First-principles data

r2SCAN gives a regular Si-Si bond with added 2 H near the interface of Si<sub>4</sub>O<sub>5</sub>N<sub>2</sub> on Si(001) (in the amorphous Si<sub>4</sub>O<sub>5</sub>N<sub>2</sub>, 0.1 Å away from interface 2) (remark: one site in one model; this method missed its lab check) a Si–H interatomic distance, q = 0 of 1.456 Å, a harmonic Si-H stretch frequency at charge 0 of 2358 1/cm, an anharmonic Si–H stretching frequency, charge state 0 of 2292 1/cm, a harmonic Si–deuterium stretch wavenumber, q = 0 of 1696 1/cm and an anharmonic Si-D stretching frequency, charge state 0 of 1662 1/cm. r2SCAN gives a Si vacancy with added H near the interface of SiO2 on Si0.75Ge0.25(001) strained to Si (in the Si<sub>0.75</sub>Ge<sub>0.25</sub>, 3.5 Å away from interface 1) (remark: one site in one model; the defect moves or rebonds away from this site; this method missed its lab check) a Si–H interatomic distance, q = -1 of 1.503 Å, a harmonic Si-H stretch frequency at charge -1 of 2028 1/cm, an anharmonic Si–H stretching frequency, charge state -1 of 1934 1/cm, a harmonic Si–deuterium stretch wavenumber, q = -1 of 1459 1/cm and an anharmonic Si-D stretching frequency, charge state -1 of 1411 1/cm.